alpha-Al$_2$O$_3$ [R$\bar{3}$c], complex formed by H at an interstitial site and a Mg-on-Al substitution, net spin 0 μB at charge 0 and 1 μB at charge -1, in a metastable form at charge 0 | HSE06 (remark: one charge is never the lowest (negative U); one vibration describes it poorly; such values missed their lab check) | Huang Rhys factor (charge 0, from the geometry of charge -1): 28 | effective phonon energy (charge 0, along the 0/-1 configuration coordinate): 156 meV | effective phonon energy (charge -1, along the 0/-1 configuration coordinate): 70 meV
alpha-quartz SiO$_2$ [P3$_2$21], complex formed by the Si vacancy and a Sn-on-Si substitution, net spin 0 μB at charge -2 and 1 μB at charge -3 | HSE06 (remark: the same atoms are lower as another defect; a lower electronic state was found; it has rearranged away from the named sites; one charge is never the lowest (negative U); an unsure charge correction; one vibration describes it poorly; from an extrapolated curve; such values missed their lab check) | Huang Rhys factor (charge -3, from the geometry of charge -2): 46
baddeleyite (ZrO$_2$), Zn-on-Zr substitution, net spin 0 μB at charge 0 and 1 μB at charge -1 | DD-r²SCAN (remark: one charge is never the lowest (negative U); one vibration describes it poorly; from an extrapolated curve; such values missed their lab check) | Huang Rhys factor (charge 0, from the geometry of charge -1): 47